DFT results

| Compound | Space group | Theory | Result |
|---|---|---|---|
| ScTiP | Pnma | r²SCAN | electrons per atom (filled shells, Sc 3d) 2.0; band centre from the Fermi level (filled shells, Sc 3d) -1.85 eV; electrons per atom (filled shells, Ti 3d) 3.0; band centre from the Fermi level (filled shells, Ti 3d) -1.67 eV; electrons per atom (filled shells, P 3p) 4.0; band centre from the Fermi level (filled shells, P 3p) -3.96 eV |
| TlAg2InSe4 | I-4 | r2SCAN+rVV10 | band centre from the Fermi level (filled shells, In 5s) -6.34 eV; electrons per atom (filled shells, In 5p) 1.6; electrons per atom (filled shells, Se 4p) 4.6; band centre from the Fermi level (filled shells, Se 4p) -2.82 eV |
| C<sub>20</sub>H<sub>18</sub>OS | P2<sub>1</sub> | r2SCAN+rVV10 | formation energy -0.05 eV/atom |
| Ni<sub>3</sub>RhAl<sub>4</sub> | P4/mmm | r²SCAN | mean Bader charge (Ni) -1.82 e; mean Bader charge (Rh) -2.21 e; mean Bader charge (Al) 1.92 e |
| Sr5LaZn6 | Cmmm | r²SCAN | nearest neighbours (La–Zn) 3.24 Å; nearest neighbours (Sr–Zn) 3.28 Å |
| Rb<sub>2</sub>Mo<sub>2</sub>O<sub>7</sub> | P-1 | HSE | calculated band gap 4.94 eV |
| V<sub>4</sub>W<sub>3</sub>Fe | P4/mmm | r²SCAN | mean Bader basin volume (V) 10.3 Å³; mean Bader basin volume (W) 18.6 Å³; mean Bader basin volume (Fe) 15.0 Å³ |
| CaMg<sub>2</sub>N<sub>2</sub> | P-3m1 | r²SCAN | nearest neighbours (Mg–N) 2.11 Å; nearest neighbours (Ca–N) 2.60 Å |
| Mg<sub>3</sub>Au<sub>2</sub>Al | Ibam | r²SCAN | unscreened plasma energy of free electrons 5.41 eV; least unscreened plasma energy over polarisations 5.22 eV; lowest plasmon 9.89 eV; plasmonic quality −ε1/ε2 at 633 nm 1.6; sunlight absorbed by an opaque piece 21 %; daylight through a 10 nm film 29 % |
| Ba<sub>12</sub>Pd<sub>5</sub>Cu | C2/m | r2SCAN+rVV10 | nearest neighbours (Ba–Pd) 3.14 Å; nearest neighbours (Ba–Cu) 3.20 Å |
| NaCu<sub>2</sub>(SeO<sub>4</sub>)<sub>2</sub>(OH)<sub>2</sub> | C2/m | r²SCAN | quadrupole coupling size (Cu) 94.6 MHz; highest NQR line (Cu) 47.3 MHz; field gradient Vzz (H) 3.46 ×10²¹ V/m²; field gradient's asymmetry (H) 0.10; quadrupole coupling size (H) 0.239 MHz; highest NQR line (H) 0.185 MHz |
| Mg<sub>4</sub>MnS<sub>5</sub> | C2/m | r²SCAN | nearest neighbours (Mg–S) 2.60 Å; nearest neighbours (Mn–S) 2.60 Å |
| Au<sub>6</sub>In<sub>5</sub> | Cmmm | r²SCAN | width of hyperbolic range 0.00 eV; mean interband ε2 from 800 to 2500 nm 69 |
| Cs<sub>2</sub>Ag<sub>2</sub>CaCl<sub>6</sub> | C2/m | r2SCAN+rVV10 | distance to the next valence band 0.04 eV |
| ScHf2NbN4 | P2/m | r²SCAN | mean Bader basin volume (Sc) 8.7 Å³; mean Bader basin volume (Hf) 10.6 Å³; mean Bader basin volume (Nb) 12.3 Å³; mean Bader basin volume (N) 12.1 Å³ |
| Y<sub>2</sub>CrMnSi<sub>2</sub>C | Cm | r²SCAN | nearest neighbours (Cr–C) 1.90 Å; nearest neighbours (Mn–C) 1.93 Å; nearest neighbours (Mn–Si) 2.43 Å; nearest neighbours (Cr–Si) 2.44 Å; nearest neighbours (Y–C) 2.55 Å |